DFT results

We ran DFT-r2SCAN on orthorhombic AgLa2Se (Cmcm, No. 63) and found that its density is 6.63 g/cm³, its energy above competing phases is 32 meV/atom, its cohesive energy is 4.55 eV/atom and its states at Fermi level is 0.68 per eV per atom.

When orthorhombic Cd2SeTe2Zn (Imm2, No. 44) (elements: metals) is calculated with DFT-r2SCAN, the energy of the cheapest swap of two unlike atoms is -0.07 eV.

We ran DFT-r2SCAN on Tc2FeSi (Fm-3m) and found that its largest atomic moment is 2.64 μB, its magnetisation is 0.00 T, its size of the spin polarisation at Fermi level is 0.00 % and its lead of parallel spins over the best other order is -17 meV per magnetic atom.

We ran DFT-r2SCAN on orthorhombic PtTiZn2 (Cmcm, No. 63) and found that its net magnetic moment is 0.00 μB per atom.

We ran RPBE on the (131) surface of PrCuGe2 (Cmcm) and found that its adsorption energy of H by RPBE is 0.21 eV, its adsorption energy of OH by RPBE is -0.51 eV and its adsorption energy of H less that of OH by RPBE is 0.72 eV.

We ran DFT-r2SCAN on orthorhombic Ga5Ti2 (Cmcm, No. 63) and found that its volume is 15.6 Å³ per atom.

When the (11-22) surface of Ti9C2N4 (P-3c1) is calculated with DFT-PBEsol, the work function is 3.65 eV.

When monoclinic HfOZr2 (C2/c, No. 15) is calculated with DFT (LDA), the density is 9.34 g/cm³, the energy above competing phases is 6 meV/atom and the states at Fermi level is 0.36 per eV per atom.

We ran DFT-r2SCAN on the (110) surface of CuCd2InS4 (Cm) and found that its surface energy is 0.46 J/m².

When monoclinic Ca3CoO6Rh (C2/c, No. 15) is calculated with r2SCAN+U, the formation energy is -2.33 eV per atom.

When trigonal Bi2Br3I6Rb3 (P-3m1, No. 164) is calculated with r2SCAN+rVV10, the formation energy is -1.13 eV per atom.

When a (31-1)-oriented surface of monoclinic C3Cr2V2 (C2/m, No. 12) is calculated with DFT-r2SCAN, the surface energy is 1.73 J/m².